Simulation summary

wurtzite cadmium(II) selenide (space group P63mc) | PBEsol | mean electron mass 0.05 m_e; vs experimental value: electron mass = 0.13 m_e (wurtzite, 300 K)
Se1 Te1 Zn2 (space group P3m1), ε_[0001] = +3%, uniaxial | PBE+D3(BJ) | volume 26 Å³/atom
As2 In4 P1 Sb1 (space group Amm2) | SevenNet-l3i5+D3(BJ) (machine-learned potential) (remark: without LO-TO splitting) | top optical phonon 298 cm-1
Ge3Si3N8 (space group P-6), +3% biaxial strain in the (0001) plane, other dimensions held | PBEsol (remark: doubtful) | hole mass (harmonic mean over directions) 2.199 m_e | energy relative to the unstrained cell 30.61 meV/atom
In1 O4 Sc1 Zn1 (space group R3m) | PBEsol | energy of formation -2.3 eV/atom
Ge1 Pb1 Sn1 Te4, 2D slab | PBEsol (remark: doubtful) | work function 5.2 eV
As3 Ga4 Sb1 (space group Amm2) | PET-OMat-S (machine-learned potential) | bulk modulus 54 GPa
MnS2 (manganese disulphide) (space group Pa-3), non-spin-polarized | PBEsol | energy relative to the ferromagnetic start 211.1 meV per Mn atom